DFT results

According to PBE0-D3(BJ)/SMD//B3LYP-D4, aqueous Ge–Ge hydrolysis of the germanium model cluster Ge(OH)F₂–GeH₃ (microsolvated by 3 additional waters, in pure water, associative channel) (remark: this method missed its lab check; in ωB97M-V/SMD it lies below a neighboring minimum, so is no barrier from that side) has a ΔG(separated reactants → H-transfer TS3) at 25 °C of 163.5 kJ/mol.